## thermal ALD of CuAl2 on Al/Cu-terminated θ-CuAl2(101) from Cu(P(CH3)3)(acac), then Al(CH3CH(CH2)CH3)3, doses: 10 Pa for 2 s then 100 Pa for 10 s, with 5 s purges, acac: acetylacetonate
a mean-field microkinetic model on rev-vdW-DF2 (worse than guessing on published processes) results
remark: this model missed its lab check; growth from the precursor alone may be false; the precursor already loosens a ligand as it lands; the model has no sink for the precursor's carbon, so any that stays limits growth; saturation is unsure, as dense layers rebuild the surface; no growth of CuAl2, with solid Al2O3 favoured; that may be false, as this functional puts deposition too far uphill; the co-reactant alone keeps depositing its own metal
net Al growth per cycle (100 °C): 0.00 atoms/nm²
net Cu growth per cycle (100 °C): 0.00 atoms/nm²